- ilmenite-type ZnSnO3 (space group R-3): PET-MAD-S 1.6 (machine-learned potential) Voigt–Reuss–Hill shear modulus 53.39 GPa, Hill-averaged Young's modulus 145.0 GPa, c11 310.9 GPa, c12 154.6 GPa, c13 99.32 GPa, c33 233.9 GPa
- B5PN2Sb2 (space group I-4m2, #119): PET-OMAD-S (machine-learned potential) formation energy 0.28 eV/atom
- ordered In0.625Ga0.375S (space group Pm, #6): r2SCANh calculated bandgap energy 1.93 eV
- TiMoPtSi3 (space group Amm2): PBEsol lattice parameter along the a axis 3.272 Å, b 4.029 Å, unit-cell edge length c 13.00 Å, crystallographic density Dx 8.199 g/cc, average nearest-neighbor distance ⟨dNN⟩ 2.522 Å, smallest first-neighbour distance of platinum 2.366 Å
- Eu2O2S (space group P-3m1, #164): PBEsol lattice parameter along the a axis 3.843 Å, unit-cell edge length c 6.639 Å, crystallographic density Dx 7.195 g/cc, average nearest-neighbor distance ⟨dNN⟩ 2.415 Å; vs observed: a = 3.87, c = 6.68 Å (hexagonal), density = 7.04 g/cm³ (hexagonal)
- PtLa4SeS2 (space group Imma, #74), Imma order with 62% unlike pairs: MS0 (remark: doubtful: it includes the strain energy of another functional's geometry) formation energy -1.91 eV/atom
- YNaRbCsCl6 (space group F-43m, #216), -2.4% biaxial strain in the (001) plane: r2SCAN electron band mass 1.38 m_e
- Al2CuIr4Mn (space group P4/mmm, #123): PBEsol+DMFT largest persistent d-electron local moment in the paramagnet 3.569 μB, largest instantaneous d-shell moment m_inst 3.741 μB
- LaGeNO2 (space group Pmma): PBEsol atomic volume 11.4 Å^3/atom
- PbSi4C4Sn (space group Cm, #8), on the lattice of GeSi4C4Sn: PBEsol average DOS within approximately ±0.2 eV of the Fermi level 0.158 states/eV per atom
- Pb2ZrTiN4 (space group P4mm): HSE06 calculated minimum direct band gap 1.170 eV, hole conductivity effective mass (directional harmonic mean) 0.323 m_e
- MgCa2O3 (space group Immm, #71): TM atomic volume 12.5 Å^3/atom
- NbIr8 (space group I4/mmm): SevenNet-0 (machine-learned potential) atomic volume 14.9 Å^3/atom
- C14H16N2O6 (space group P-1, #2): HSE06+D3(BJ) calculated bandgap energy 2.60 eV
- C4H6O2S2 (space group P-1, #2), at 1.5 GPa: HSE06+D3 calculated bandgap energy 3.74 eV
- Ni8B3C (space group P422): r2SCAN average DOS within approximately ±0.4 eV of the Fermi level 0.596 states/eV per atom
- NiCo5Rh4 (space group P-6m2, #187), +3% uniaxial strain along [11-20], other dimensions held: PBEsol magnetic moment 1.03 μ_B/atom
- C10H18 (space group P21/c, #14), at 0.5 GPa: DD-r2SCANH calculated bandgap energy 9.57 eV
- NbLuSr2O6 (space group C2/m, #12): HSE06 atomic volume 13.8 Å^3/atom
- GaIn2As3 (space group I4/mmm, #139): LDA average DOS within approximately ±0.2 eV of the Fermi level 0.546 states/eV per atom
- InCdCsP2 (space group C2/m, #12): PET-MAD-S 1.6 (machine-learned potential) minimum optical phonon frequency ω_min at the Γ point (imaginary modes negative) 35.80 cm^-1
- La3IrNi2Pb3 (space group P-62m), -1.5% biaxial strain in the (0001) plane: PBEsol atomic volume 22.4 Å^3/atom
- Ni2SiSe4 (space group Fd-3m, #227): r2SCAN crystallographic density Dx 5.818 g/cc, average nearest-neighbor distance ⟨dNN⟩ 2.396 Å, lattice parameter along the a axis 10.18 Å, mean distance between the Se site and its first-shell neighbors 2.374 Å
- Ti3AlN (space group Pm-3m), +1.5% biaxial strain in the (111) plane: PET-OMAD-S (machine-learned potential) E(ε) − E(0) 4.188 meV atom⁻¹, mean in-plane normal stress in the tension-positive convention 3.231 GPa
- ZnMgRu2Cr (space group Pmmn, #59), +1.5% biaxial strain in the (100) plane: HSEsol atomic volume 13.9 Å^3/atom
- Ru2TaMg (space group Fm-3m, #225): AM05 (remark: doubtful: it includes the strain energy of another functional's geometry) formation energy -0.26 eV/atom
- ordered Hf1.5Ti0.5Fe (space group Amm2, #38), on the lattice of Hf3TiRu2: PBEsol average nearest-neighbor distance ⟨dNN⟩ 2.705 Å, Fe-site bond length averaged over the 8 nearest neighbours 2.717 Å
- Al12Mn (space group Im-3, #204), +1.5% biaxial strain in the (001) plane: WC average DOS within approximately ±0.4 eV of the Fermi level 0.310 states/eV per atom
- NaHCl2 (space group Pnnm), +4.5% uniaxial strain along [010], other dimensions held: G0W0+BSE lowest direct exciton binding energy 1.050 eV, first bright exciton energy EX 7.197 eV, refractive index at λ = 589 nm from the Bethe–Salpeter equation 1.630
- NdLuO2 (space group R-3m, #166): rMS-RPBEl calculated bandgap energy 0.00 eV
- Ni3Te4 (space group R-3m), on the lattice of Ni3Se4: r2SCAN+rVV10 average nearest-neighbor distance ⟨dNN⟩ 2.396 Å, Te-site bond length averaged over the 3 nearest neighbours 2.417 Å
- Fe2Au3Ge (space group P63/mmc): SevenNet-l3i5 (machine-learned potential) (remark: doubtful: it relaxed to a cell whose proportions differ from the given one's by over 8%) minimum optical phonon frequency ω_min at the Γ point (imaginary modes negative) -48.26 cm^-1